Simulation summary

Within r2SCAN+U, RbFeTi3O8 (space group Cm) is found to have a maximum magnetic moment on an individual atom of 3.97 Bohr magnetons, a saturation magnetic polarisation J<sub>s</sub> of 0.00 T and an energy of the lowest non-ferromagnetic order relative to the ferromagnetic state of -3 meV per magnetic atom.
Within r2SCAN+rVV10, Hf<sub>2</sub>Pb (space group I4/mmm, no. 139) (without spin polarization) is found to have a formation energy of -0.09 eV per atom.